With SevenNet-0+D3(BJ) (machine-learned potential), we obtain for a Sb_Ti center in TiSnS2Se2 [P3m1, #156] (1 in every 4 substituted) (remark: doubtful: it relaxed to a cell whose proportions differ from the given one's by over 8%) a substitution energy of 2.52 eV. With DFT-r2SCAN, we obtain for Si substituting for Sb in CuPt-ordered In2AsSb [R3m] (1 in 7) (remark: doubtful: it includes the strain energy of another functional's geometry) a substitution energy of 1.17 eV.